{"formula": "amorphous Ti82La18 oxide", "xc": "r2SCAN+rVV10", "remark": "a learned potential made the glass", "harmonic heat capacity (500 K) [J/(g K)]": 0.680, "harmonic heat capacity (600 K) [J/(g K)]": 0.704}
{"formula": "melt-quenched amorphous Ge₀.₄₈Se₀.₄Si₀.₁₂", "xc": "r2SCAN+rVV10", "remark": "a learned potential made the glass", "harmonic heat capacity (100 K) [J/(g K)]": 0.226, "harmonic heat capacity (150 K) [J/(g K)]": 0.278, "harmonic heat capacity (200 K) [J/(g K)]": 0.306, "harmonic heat capacity (250 K) [J/(g K)]": 0.322, "harmonic heat capacity (300 K) [J/(g K)]": 0.332, "harmonic heat capacity (400 K) [J/(g K)]": 0.342}